compound & case & theory & remark & mean ICOHP per F-Ti bond, added F with 2 Ti neighbors [eV] & average F–Ti ICOBI of added F atoms coordinated to 2 Ti \\
\hline
initially bare anatase TiO2(101), after replacing 2.6 O per nm² by 2 F each & 1.16 nm² cell & r²SCAN+rVV10 & from a provisional projection & -3.25 & 0.40 \\